scandium trialuminide [#221], randomly distributed substitutional Al on Sc sites, 12.0 per 100 lattice sites, or 48% of the Sc sites by DFT (PBEsol) => closest Sc···Sc contact 3.94 Å, minimum interatomic distance r_min for Sc-Al pairs 2.79 Å, closest Al···Al contact 2.79 Å